{"compound": "gaseous Cr(CO)4(NCMe)", "system": "name: (acetonitrile)tetracarbonylchromium", "method": "ωB97M-V//ωB97X-D3(BJ)", "remark": "not checked against measurements", "anion vertical detachment energy (the anion is rearranged) [eV]": 1.74}
{"compound": "gaseous Ga(OH)(Me-amd)2", "system": "name: bis(N,N'-dimethylacetamidinato)(hydroxo)gallium", "method": "PBE0-D3(BJ)//ωB97X-D3(BJ)", "remark": "not checked against measurements; the ion is at best metastable", "anion vertical detachment energy (the anion is rearranged) [eV]": 2.45}